DFT results

According to PBE0, ordered Zn₀.₂₅Cd₀.₇₅O (space group No. 215) (remark: doubtful: it includes the strain energy of another functional's geometry) has an energy of mixing from CdO and ZnO in the F-43m structure of 16.60 meV/atom.